When Ba2Cu2FeF12 in P-1 is calculated with r2SCAN+U, the formation enthalpy is -2.90 eV per atom.
When Mg4BaGe3 in P4/mmm, no. 123 is calculated with r2SCAN + SOC (remark: The undoped crystal's own electrons and holes change the coefficient by 10 μV/K or more up to 10²⁰ per cm³ at 300 K, up to 10²¹ at 600 K and up to 10²¹ at 900 K, and the second set's often at heavier doping and lower temperature too. Those values hang on the overlap, and on giving electrons and holes the same relaxation time. r2SCAN can close a real gap. HSE06 gives these bands no gap), the thermopower of the undoped material at 300 K assuming DOS-proportional scattering is -28 μV K⁻¹, the thermopower of the undoped material at 600 K assuming DOS-proportional scattering is -48 μV K⁻¹ and the thermopower of the undoped material at 900 K assuming DOS-proportional scattering is -50 μV K⁻¹.
We ran r2SCAN and r2SCAN+rVV10 on Sr3P4 in Fdd2, no. 43 and found that its highest infrared-active longitudinal optical mode frequency is 412 1/cm.
When Ca2Sr2As2O in I4/mmm, no. 139 (600 K) is calculated with r2SCAN+rVV10, the frequency below which phonons contribute 50% of κL in 100 nm grains is 73 1/cm and the frequency below which phonons contribute 90% of κL in 100 nm grains is 271 1/cm.